Simulation summary

| crystal | space group | case | method | remark | result |
|---|---|---|---|---|---|
| trigonal TaSi2 | P3_212 | copper replacing tantalum (Cu_Ta), 1/9 substitution | r²SCAN | - | density of states within about 0.4 eV of the Fermi energy 0.270 states/eV per atom |
| rhombohedral Sr4In2Ga (10-11) | R-3m | 4.8 Å thick | GGA-PBEsol | - | vacuum work function 2.48 eV |
| rhombohedral Ru2RhCoAl4 (11-20) | R3m | 8.3 Å thick | DFT-LDA | - | vacuum work function 4.98 eV |
| L12 NbRu3 | - | manganese replacing niobium (Mn_Nb), 1/8 substitution | OFR2 | - | density of states within about 0.4 eV of the Fermi energy 1.107 states/eV per atom; spin polarisation near the Fermi level 1.22 %; maximum local spin moment 2.486 μ_B |
| orthorhombic PbTi2O5 | Pmmn | - | r²SCAN | - | ΔEf -2.81 eV atom⁻¹ |
| tetragonal Ba2Se3 | I4_1md | - | rev-vdW-DF2 | - | computed minimum direct band gap 0.740 eV |
| monoclinic Ti4RuIr7Al4 | C2/m | two solute atoms near each other | r²SCAN | - | minimum Ru–Ru separation 2.976 Å |
| orthorhombic LuScPd2 | Immm | - | HSE | - | computed band gap 0.00 eV |
| tetragonal Ba2BiNbO6 | I4/m | neutral niobium-on-bismuth antisite defect (Nb_Bi), 40-atom supercell | TM | doubtful: the moment doesn't fit the electron count, so bands are partly filled on this k-mesh | net spin magnetization integrated over the cell 1.778 μ_B; maximum local spin moment 0.862 μ_B |
| cubic Sc4C3 | I-43d | - | r2SCAN+SOC | - | reciprocal of the direction-averaged inverse hole effective mass 0.177 m₀ |
| tetragonal Ba2HoTaO6 (100) | I4/m | 5.9 Å thick | GGA-PBEsol | - | mean distance to the closest neighbouring atom 2.068 Å; vertical distance between the film's topmost and bottommost nuclei 4.901 Å; minimum interatomic distance 1.842 Å |
| rhombohedral CaNbO3 | R3c | iron replacing calcium (Fe_Ca), 1/6 substitution | GGA-PBEsol | - | density of states within about 0.4 eV of the Fermi energy 0.357 states/eV per atom; spin polarisation near the Fermi level -10.80 %; maximum local spin moment 2.848 μ_B |